Computed values

crystal	space group	system	method	remark	result	expt.
ZnPbO2	P4mm, tetragonal	on the lattice of ZnSnO2	rev-vdW-DF2	-	mean distance to the nearest neighbour 2.078 Å; mean distance from the Pb site to its 4 nearest neighbours 2.326 Å	-
Mo3VSe4Te4	Cm, monoclinic	+0.5% uniaxial strain along [100]	r²SCAN+rVV10	-	density of states within about 0.4 eV of the Fermi level 0.449 states/eV per atom; energy relative to the unstrained cell 0.034 meV/atom; uniaxial stress, positive in tension 0.176 GPa	-
FeZrN2Cl	F222	-	SevenNet-l3i5 (machine-learned potential)	-	volume 16 Å³/atom	-
InTe	P63/mmc, hexagonal	+1.5% uniaxial strain along [11-20]	PBE+D3(BJ)	-	mean transverse strain -0.378 %	-
wurtzite InSb	-	+2% biaxial strain in the (0001) plane	PET-OMAD-S (machine-learned potential)	-	energy relative to the unstrained cell 7.220 meV/atom; mean in-plane stress, positive in tension 1.617 GPa	-
Sn2Ge5Si	Ama2, orthorhombic	-	DFT-LDA	-	energy relative to the I-4 order 20.99 meV/atom	-
BaAl2HfO6	P4/mmm, tetragonal	at 5 GPa	revTPSS	-	volume 10 Å³/atom	-
rock-salt HfC	-	+1% uniaxial strain along [001]	PET-MAD-S 1.6 (machine-learned potential)	-	lowest optical phonon at the zone centre (negative if imaginary) 379.0 cm⁻¹	-
LaO	Fm-3m, cubic	on the lattice of CeO	GGA-PBE	-	computed band gap 0.0 eV	unstrained LaO (NaCl type, Fm-3m): band gap = 0 eV (metallic, no gap)
SnZrS2Se2	P2/m, monoclinic	-	PBE+D3(BJ)	-	lowest optical phonon at the zone centre (negative if imaginary) 36.81 cm⁻¹	-
Ga6As	R-3m, rhombohedral	-	r²SCAN+SOC	doubtful: it includes the strain energy of another functional's geometry	energy of formation 0.0 eV/atom	-
Pb5C2Ge3	I-4m2, tetragonal	-	GGA-PBEsol	-	density of states within about 0.2 eV of the Fermi level 0.172 states/eV per atom	-